gas-phase reaction Si(CH3)3(N(CH3)2) + Si(OH)2(OSiH3)2 → Si(CH3)3(OSi(OH)(OSiH3)2) + HN(CH3)2, second reactant: a molecular model of a geminal silanol; surface modeled: silica / transition-state theory with Eckart tunneling on ωB97M-V//ωB97X-D3(BJ) (remark: not checked against measurements) / log10 of the per-collision reaction probability at 100 °C in the high-pressure limit -11.6 / log10 of the per-collision reaction probability at 200 °C in the high-pressure limit -11.0 / log10 of the per-collision reaction probability at 300 °C in the high-pressure limit -10.5 / log10 of the per-collision reaction probability at 400 °C in the high-pressure limit -10.2
silyl-transfer reaction SiH2I2 + Si2H6 → SiH3SiH2I + SiH3I in the gas phase / transition-state theory with Eckart tunneling on ωB97M-V//ωB97X-D3(BJ) (remark: not checked against measurements) / log10 of the per-collision reaction probability at 100 °C in the high-pressure limit -35.9 / log10 of the per-collision reaction probability at 200 °C in the high-pressure limit -29.4 / log10 of the per-collision reaction probability at 300 °C in the high-pressure limit -25.1 / log10 of the per-collision reaction probability at 400 °C in the high-pressure limit -22.1
amorphous SiO2 with 4.1 OH per nm², reaction O-H* + Hf(NEtMe)4 → O-Hf(NEtMe)3* + HNEtMe (with further changes of bonds; Hf(NEtMe)4 = tetrakis(ethylmethylamido)hafnium), 1.45 nm² cell, gas at 10 Pa / transition-state theory on r2SCAN+rVV10 (remark: this method missed its lab check on sticking probabilities; an upper limit; no saddle was found; one patch of a glass that a learned potential made; the slab has a lower form) / log10 of the fraction of impinging molecules that react at 250 °C 0.0
bare TiN(100), reaction [C5H7O2]* + Zr(NMe2)4 → NMe2* + [C5H7O2]Zr(NMe2)3* (Zr(NMe2)4 = tetrakis(dimethylamido)zirconium) at a full inhibitor layer of acetylacetone (enol) (bound by Hacac → C5H7O2* + ½ H2; 3.4 per nm²), 1.78 nm² cell, gas at 10 Pa / transition-state theory on optB88-vdW//r2SCAN+rVV10 (remark: not checked against measurements; from a constrained structure, not a true saddle; with estimated vibrations) / log10 of the fraction of impinging molecules that react at 250 °C -42.9
bare W(110), reaction [C4H10N]* + MoCl5 → Cl* + [C4H10N]MoCl4 at a full inhibitor layer of butylamine (bound by BuNH2 → C4H10N* + ½ H2; 6.1 per nm²), 1.48 nm² cell, gas at 10 Pa / transition-state theory on rev-vdW-DF2//r2SCAN+rVV10 (remark: not checked against measurements; each molecule is taken to wait as the bound ion; from a constrained structure, not a true saddle; the top may be a constrained point on the way into the layer; with estimated vibrations) / log10 of the fraction of impinging molecules that react at 400 °C -11.2
bare Mo(110) slab, reaction Mo(C6H6)2 → C12H11Mo* + H* (by C-H scission) at a full inhibitor layer of butanethiol (bound by BuSH → C4H9S* + ½ H2; 5.9 per nm²), less one molecule per cell,, 1.54 nm² cell, gas at 10 Pa / transition-state theory on optB88-vdW//r2SCAN+rVV10 (remark: not checked against measurements; a spectator ligand has slipped on or left its metal; a structure isn't fully relaxed; with estimated vibrations) / log10 of the fraction of impinging molecules that react at 250 °C -27.9
metathesis reaction IrF6(g) + SiH3N(CH3)2(g) → Ir(N(CH3)2)F5(g) + SiH3F(g) / transition-state theory with Eckart tunneling on ωB97M-V//ωB97X-D3(BJ) (remark: not checked against measurements; in ωB97M-V at 300 °C it's limited by collisions, so only an upper bound; needs a change of spin, so may be far slower; overstated, as the saddle lies below the reactants; strong spin-orbit coupling is left out) / log10 of the reaction probability per collision (100 °C, quartet path, high-pressure limit) 0.0 / log10 of the reaction probability per collision (200 °C, quartet path, high-pressure limit) 0.0 / log10 of the reaction probability per collision (300 °C, quartet path, high-pressure limit) 0.0 / log10 of the reaction probability per collision (400 °C, quartet path, high-pressure limit) 0.0
gas-phase ligand-exchange reaction TiBr4 + Al(CH3)3 → Ti(CH3)Br3 + Al(CH3)2Br / transition-state theory with Eckart tunneling on ωB97M-V//ωB97X-D3(BJ) (remark: not checked against measurements; overstated, as the saddle lies below the reactants) / log10 of the per-collision reaction probability at 100 °C in the high-pressure limit -4.7 / log10 of the per-collision reaction probability at 200 °C in the high-pressure limit -4.9 / log10 of the per-collision reaction probability at 300 °C in the high-pressure limit -4.9 / log10 of the per-collision reaction probability at 400 °C in the high-pressure limit -4.9